DFT results

| crystal | symmetry | theory | incompressibility [GPa] |
|---|---|---|---|
| Ti<sub>11</sub>ScCuO<sub>24</sub> | P-1, #2 | r2SCAN+U | 185 |
| Co3SeS5 | P21 | r²SCAN | 112 |
| Hf3ZrC4 | Pm-3m | GGA-PBEsol | 246 |
| Lu<sub>2</sub>Ge<sub>2</sub>O<sub>7</sub> | Pnma, #62 | r²SCAN | 109 |